At the PET-OMAD-S (machine-learned potential) level, Sb substituting for Ge in GeSi2 [P63/mmc] (1 in 12) shows a ΔE_sub of 0.81 eV.